Calculated properties

| Compound | Symmetry | System | Functional | Remark | CBM effective mass [m_0] |
|---|---|---|---|---|---|
| orthorhombic CdZn3S2Se2 | Cmm2, #35 | cell parameters taken from PbZn3S2Se2 | DFT-PBEsol | - | 0.10 |
| trigonal CdMg2ZnS4 | P3m1, #156 | - | AM05 | - | 0.21 |
| triclinic C10H22MgN4O16P4 | P-1, #2 | external pressure of 2 GPa | rVV10 | doubtful | 6.56 |
| ScAl3N4 | R3m | -2.25% biaxial strain in the (11-20) plane | DFT (LDA) | - | 0.91 |